Calculated properties

r2SCAN+rVV10 gives 2H-MoTe2 (P63/mmc) with As on 1% of the Te sites (2.6×10²⁰ cm⁻³) (bulk layered crystal, periodic array of neutral dopants, at the undoped r2SCAN+rVV10 lattice, site symmetry 3m) (remark: not checked against measurements) an avg. NN bond length at the As atom of 2.537 Å, a displacement of the As atom from its ideal lattice site of 0.22 Å and a mean nearest-neighbour distance at the substitution site in the pristine host of 2.722 Å.